crystal & space group & case & functional & remark & result \\
\hline
SnAuCu & I4/mmm & (100) facet, 8.1 Å slab & r²SCAN & doubtful: the k-mesh, or the interpolation on it, may be too coarse & density of states within about 0.2 eV of the Fermi level 0.292 states/eV per atom \\
epsilon-HfH$_2$ & I4/mmm & (100) facet, 3.5 Å slab & PBE+SOC & - & density of states within about 0.2 eV of the Fermi level 0.527 states/eV per atom \\
PtNi & - & (100) thin film, ~9 Å thick ({111} of the parent cubic lattice), outermost Pt replaced by Cu & BLYP & - & density of states within about 0.2 eV of the Fermi level 1.308 states/eV per atom; spin polarisation near the Fermi level -63.98 %; largest spin moment on one atom 0.699 μB \\
Ni$_2$PtCo$_2$ & R3m & (11-20) facet, 3.9 Å slab & GGA-PBE & - & density of states within about 0.2 eV of the Fermi level 1.366 states/eV per atom; spin polarisation near the Fermi level -70.11 %; largest spin moment on one atom 1.986 μB \\